Formula; Space group; Method; Remark; Total magnetic moment per atom [μB per atom]
Zr7Tl2C6; R-3m; r²SCAN; -; 0.00
plumbic oxide (PbO2); #205; r²SCAN; -; 0.00
In8NiSe6; #58; r2SCAN+rVV10; -; 0.00
LaCaAsTe; #123; PBEsol; -; 0.00
NiSe2O7; #15; r2SCAN+U+rVV10; -; 0.00
titanium(IV) oxide (TiO2); #92; r²SCAN; -; 0.00
Ac9Ca18P8NBr36; #156; r²SCAN; -; 0.00
GaPt2CsSe6; #10; r2SCAN+rVV10; -; 0.00
RbK2PrV2O8; C2/m; r²SCAN; 4f moments left out; 0.00
Zn15HgGe15Sb32Po; #81; HSEsol; -; 0.00
Mg26AgSe26At; #160; HSEsol; -; 0.00
ordered In0.5Al0.5Te; #186; HSE06; -; 0.00
Y3CsS4; #166; r2SCAN+rVV10; -; 0.00
Si2(CN2)N2; Aea2; HSE06; -; 0.00
Ca3GeI2; #12; r2SCAN+rVV10; -; 0.00
ScGdRb2O4; #162; r2SCAN+rVV10; the magnetic order is undecided; 0.29